First-principles data

compound, symmetry, functional, remark, atomic volume [Å³ per atom]
rhombohedral ordered Hg2Se0.5S0.5, "R-3m, No. 166", MACE-MPA-0 (machine-learned potential), -, 25.0
trigonal ZrSnSe2Te2, "P-3m1, No. 164", rev-vdW-DF2, -, 28.9
tetragonal K2CrCl2Br2, "I4/mmm, No. 139", SCAN, -, 28.4
hexagonal Zr2FeAl3, "P63/mmc, No. 194", hybrid DFT (HSE06), not the ground state; doubtful, 17.3